First-principles data

## cobalt monosilicide [Pnma]
OFR2 results
DOS within ~0.2 eV of E_F: 0.536 states/eV per atom

## HfZrSn [P4/nmm]
BEEF-vdW results
DOS within ~0.2 eV of E_F: 0.770 states/eV per atom

## Pt3TaMg2 [P4/mmm]
r2SCAN results
DOS within ~0.2 eV of E_F: 0.398 states/eV per atom
direction-averaged ω_p: 6.091 eV
intraband plasma energy for polarisation parallel to the basal plane: 5.870 eV
Drude plasma energy ħω_p along the c axis: 6.511 eV
orientationally averaged ρλ figure of merit: 10.73 10⁻¹⁶ Ω m²
resistivity–mean free path product in the basal plane: 11.28 10⁻¹⁶ Ω m²

## Mo5Ta [Cmmm], pressurized to 15 GPa
OFR2 results
DOS within ~0.2 eV of E_F: 0.485 states/eV per atom

## TiS [P63/mmc], -3.6% uniaxial strain along [1-100]
r2SCAN+rVV10 results
DOS within ~0.2 eV of E_F: 0.467 states/eV per atom
average v_F: 2.911 10⁵ m/s
ΔE vs. the undeformed cell: 9.570 meV atom⁻¹
stress along the uniaxial loading direction (positive for tension): -6.454 GPa

## Heusler SnCo2Mn, (001)-plane biaxial strain: +1.5%
HSE06 results
DOS within ~0.2 eV of E_F: 0.554 states/eV per atom
spin polarization near E_F: -60.72 %
maximum site-projected spin moment: 4.120 Bohr magnetons
experiment: unstrained SnCo2Mn (L2_1, Fm-3m): ordered moment 3.6 μB (for Mn)

## AlY3N [Pm-3m], (111) plane strained biaxially by +1.6%, remaining dimensions unchanged
HSE06 results
DOS within ~0.2 eV of E_F: 0.367 states/eV per atom
ΔE vs. the undeformed cell: 7.847 meV atom⁻¹
⟨σ_∥⟩ (tension positive): 3.506 GPa

## Bi3Y4Sb [Cmmm]
LDA results
DOS within ~0.2 eV of E_F: 0.149 states/eV per atom

## TiNi2Al [P4/mmm]
mBEEF results
DOS within ~0.2 eV of E_F: 0.745 states/eV per atom
average v_F: 3.830 10⁵ m/s

## Hf3MgN4 [Pm-3m]
LDA results
DOS within ~0.2 eV of E_F: 0.154 states/eV per atom

## ordered Hf0.5Ti0.5Ag [P4mm]
HSE06 results
DOS within ~0.2 eV of E_F: 0.454 states/eV per atom
average v_F: 4.943 10⁵ m/s

## ZnCoZrSc [P4mm], +4.5% [001]/[100] shear strain
HSE06 results
DOS within ~0.2 eV of E_F: 0.449 states/eV per atom
spin polarization near E_F: -9.66 %
maximum site-projected spin moment: 1.791 Bohr magnetons
ΔE vs. the undeformed cell: 8.939 meV atom⁻¹
tangential stress: 3.550 GPa

## PbAlHf4 [I422]
HSE06 results
DOS within ~0.2 eV of E_F: 0.403 states/eV per atom
shear modulus (VRH average): 72.13 GPa
Young's modulus (Voigt–Reuss–Hill average): 179.9 GPa
c11: 191.1 GPa
c12: 90.34 GPa
c13: 67.77 GPa

## InPdRuMg [F-43m], (111)-plane biaxial strain: -1.6%
r2SCAN+D3(BJ) results
DOS within ~0.2 eV of E_F: 0.376 states/eV per atom
average v_F: 6.197 10⁵ m/s
ΔE vs. the undeformed cell: 8.158 meV atom⁻¹
⟨σ_∥⟩ (tension positive): -5.312 GPa

## Nb2Ni [I4/mcm]
PBEsol results
DOS within ~0.2 eV of E_F: 1.183 states/eV per atom
shear modulus (VRH average): 65.49 GPa
Young's modulus (Voigt–Reuss–Hill average): 177.8 GPa
c11: 296.9 GPa
c12: 180.9 GPa
c13: 146.3 GPa

## Y4AsP2Se [P2/m], (001)-plane biaxial strain: +1.5%
HSE06 results
DOS within ~0.2 eV of E_F: 0.201 states/eV per atom
ΔE vs. the undeformed cell: 5.282 meV atom⁻¹
⟨σ_∥⟩ (tension positive): 2.394 GPa